DFT results

Crystal	Space group	Functional	Result
monoclinic ordered PtS0.5Se1.5	No. 6	r2SCAN+D3(BJ)	lattice parameter a 5.223 Å; cell parameter along the b axis 3.682 Å; unit-cell edge length c 6.378 Å; β (conventional cell) 90.12 °
trigonal ordered Si0.75Ge0.25O2	No. 156	DFT-LDA	computed band gap 4.4 eV